{"formula": "MoPdPt", "sg": "Pmmn", "xc": "DFT (r2SCAN)", "main component Vzz of the EFG tensor at Pt [×10²¹ V/m²]": -4.10, "electric field gradient asymmetry η at the platinum nucleus": 0.86}
{"formula": "KAlP4O12", "sg": "C2/m", "case": "at 600 K", "xc": "DFT (r2SCAN)", "κph [W/m-K]": 1.5, "isotopically pure κph [W/m-K]": 1.5, "κph with boundary scattering for 100 nm grains [W/m-K]": 1.5, "thermal diffusivity of the lattice [mm²/s]": 0.63, "anharmonic linewidth/frequency (heat-capacity-weighted, %)": 4.1}
{"formula": "Pd5Cu6Au", "sg": "Immm", "case": "recoil-free γ-ray resonance absorption by gold-197", "xc": "DFT (r2SCAN)", "Au Mössbauer ΔEQ [mm/s]": -0.02}
{"formula": "LiCaN", "sg": "Pnma", "case": "hole transport", "xc": "HSE06 + SOC", "S (300 K, doping 1e+18 cm⁻³) [μV/K]": 663, "S (300 K, doping 1e+19 cm⁻³) [μV/K]": 465, "S (300 K, doping 1e+20 cm⁻³) [μV/K]": 275, "S (300 K, doping 1e+21 cm⁻³) [μV/K]": 138}
{"formula": "La2VN3", "sg": "C2/c", "xc": "DFT (r2SCAN)", "plasma frequency [eV]": 1.57, "rms electron group velocity at EF [×10⁵ m/s]": 2.28, "ρ0 × λ [×10⁻¹⁶ Ω m²]": 48.6, "minimum unscreened plasma frequency [eV]": 0.98, "maximum Drude plasma frequency [eV]": 1.83, "resistivity × MFP along the best axis [×10⁻¹⁶ Ω m²]": 36.5}
{"formula": "cotunnite HfO2", "sg": "Pnma", "case": "Ta on Hf's site", "xc": "r2SCAN with HSE06 band edges", "remark": "further charges may be stable", "(1+/0) charge transition level above the VBM [eV]": 4.22, "donor ionization energy (1+/0) [eV]": 0.75}
{"formula": "Mn2AsP", "sg": "P-6m2", "xc": "r2SCAN + SOC", "MAE/V [MJ/m³]": -1.15, "magnetocrystalline anisotropy energy [meV per magnetic atom]": -0.22}
{"formula": "MgBeS2", "sg": "Cm", "xc": "DFT (r2SCAN)", "rms displacement u_rms of Mg along [100] at T = 298 K [Å]": 0.104, "b-axis RMS displacement of Mg at 298 K [Å]": 0.101, "u_rms of Mg along c at 298 K [Å]": 0.096, "rms displacement u_rms of Be along [100] at T = 298 K [Å]": 0.095, "b-axis RMS displacement of Be at 298 K [Å]": 0.101, "u_rms of Be along c at 298 K [Å]": 0.096}
{"formula": "MnCoAl12", "sg": "Amm2", "xc": "DFT (r2SCAN)", "average net Bader charge per Mn atom [e]": -4.48}
{"formula": "Ti2Pd4In3", "sg": "C2/m", "xc": "DFT (r2SCAN)", "energy above hull (E_hull) [meV atom⁻¹]": 84, "cohesive energy per atom [eV/atom]": 4.16, "total density of states (TDOS) at EF [per eV per atom]": 0.63, "unrenormalized Sommerfeld coefficient γ0 [mJ/(mol K²)]": 13.32, "theoretical density [g/cm3]": 9.25}
{"formula": "Pd9Au2In", "sg": "P4/mmm", "case": "recoil-free γ-ray resonance absorption by gold-197", "xc": "DFT (r2SCAN)", "Au Mössbauer ΔEQ [mm/s]": 0.00, "main component Vzz of the EFG tensor at Au [×10²¹ V/m²]": 0.008, "electric field gradient asymmetry η at the gold nucleus": 0.00}
{"formula": "HfZr3Se8", "sg": "R-3m", "xc": "r2SCAN+rVV10 and r2SCAN", "effective mass of the electron polaron [m_e]": 0.65}
{"formula": "Rb6HgF12", "sg": "R-3", "xc": "hybrid DFT (HSE06)", "magnitude of the largest F magnetic moment within atomic spheres [μB]": 0.49, "magnitude of the largest Hg magnetic moment within atomic spheres [μB]": 0.34}
{"formula": "Pt2IrSe6", "sg": "C2/m", "case": "193Ir Mössbauer spectrum", "xc": "r2SCAN+rVV10", "Ir Mössbauer ΔEQ [mm/s]": 2.14, "main component Vzz of the EFG tensor at Ir [×10²¹ V/m²]": 13.6, "electric field gradient asymmetry η at the iridium nucleus": 0.39}
{"formula": "Cs8Br4Cl3", "sg": "C2/m", "xc": "r2SCAN+rVV10 shifted to the HSE06 gap", "index of refraction for b-polarized light (589 nm)": 1.40, "refractive index at 589 nm normal to the bc plane": 1.41, "index of refraction along c at a wavelength of 589 nm": 1.44}
{"formula": "Cs2ZnGe3Te8", "sg": "P212121", "case": "on the r2SCAN+rVV10 structure", "expt.": "band gap = 1.07 eV (orthorhombic)", "xc": "G0W0 and the Wannier-Mott model, for the lowest exciton, which may be dark or indirect", "remark": "with the binding by the Wannier–Mott model", "calculated Eg^opt [eV]": 1.35}
{"formula": "Al3TiN4", "sg": "Pm-3m", "case": "Ti 2p core level, reference: titanium, in space group 194", "xc": "DFT (r2SCAN)", "XPS binding energy referenced to EF [eV]": 453.73, "core-level binding energy shift [eV]": -0.07, "screening contribution to the core-level shift [eV]": -0.94}
{"formula": "IrGaAl", "sg": "Pnma", "case": "193Ir Mössbauer spectrum", "xc": "DFT (r2SCAN)", "Ir Mössbauer ΔEQ [mm/s]": -3.18, "main component Vzz of the EFG tensor at Ir [×10²¹ V/m²]": -20.6, "electric field gradient asymmetry η at the iridium nucleus": 0.05}
{"formula": "MnNi14Sb", "sg": "P4/mmm", "xc": "r2SCAN + SOC", "local orbital moment on Mn for spin quantisation along the c axis [μB]": 0.015, "orbital moment per Mn atom (M ∥ a) [μB]": 0.018}
{"formula": "C24H18Cl2N4O2", "sg": "P-1", "xc": "r2SCAN+rVV10 shifted to the HSE06 gap", "direct absorption coefficient at 589 nm [per μm]": 12}
{"formula": "CaY2Ir2", "sg": "P4/mbm", "xc": "DFT (r2SCAN)", "main component Vzz of the EFG tensor at Ir [×10²¹ V/m²]": -4.69, "electric field gradient asymmetry η at the iridium nucleus": 0.59, "magnitude of CQ(Ir) [MHz]": 92.5, "Ir NQR frequency ν_NQR (highest line) [MHz]": 48.9}
{"formula": "LaIrSb", "sg": "I41md", "case": "recoil-free γ-ray resonance absorption by iridium-193", "xc": "r2SCAN+rVV10", "chemical isomer shift of Ir relative to iridium metal [mm/s]": 0.19, "Ir Mössbauer ΔEQ [mm/s]": 5.60, "main component Vzz of the EFG tensor at Ir [×10²¹ V/m²]": 35.6, "electric field gradient asymmetry η at the iridium nucleus": 0.35}
{"formula": "BaRh2Sn", "sg": "Pmmn", "xc": "DFT (r2SCAN)", "energy above hull (E_hull) [meV atom⁻¹]": 41}
{"formula": "SrRuOsP2", "sg": "I-4m2", "xc": "DFT (r2SCAN)", "main component Vzz of the EFG tensor at Os [×10²¹ V/m²]": 22.2, "electric field gradient asymmetry η at the osmium nucleus": 0.00, "magnitude of CQ(Os) [MHz]": 463, "Os NQR frequency ν_NQR (highest line) [MHz]": 231}